Calculated properties

We ran r²SCAN on interfacial Mn replacing Al in the CSL-matched Al₃Sc(111)/AlN(000-1) interface with N-terminated wurtzite AlN (substitution at the most compressed Al site, coverage one solute per 1.16 nm², 4 and 13 surface cells matched, relative rotation 13.9°, AlN strained 3.2% and 3.2%) (remark: not checked against measurements; an idealized interface, with no sites tried inside the AlN) and found that its ΔE_seg from a substitutional site in bulk Al₃Sc (negative = attractive) is 0.01 eV.